First-principles data

## a 5-atom Sb cluster on Ru(0001), with a full layer of H in fcc hollows, lowest form found, unreacted with the surface
r²SCAN+rVV10 results
remark: this method missed its lab check; includes the adatoms' reaction with the surface's H; a larger cell may hold a lower, longer shape
Eb/n relative to isolated adatoms (positive = attractive): -0.18 eV
adatom detachment energy (one atom, final state an isolated adatom): -0.33 eV